First-principles data

Crystal & Space group & Method & Result \\
\hline
BaCrKO₄ & Pnma & r²SCAN+U shifted to the HSE06 gap & static refractive index n(0) 1.86; high-frequency relative permittivity 3.47; refractive index at a wavelength of 589 nm 1.94; Δn(λ → ∞) 0.018; birefringence Δn at 589 nm 0.052; absorption threshold for vertical transitions at α = 1 μm⁻¹ 2.34 eV \\
BiAlO$_3$ & C2/c & HSE06 & calculated min. direct gap 3.48 eV; calculated SOC-corrected band gap 3.03 eV; calculated minimum direct band gap with spin-orbit coupling 3.07 eV \\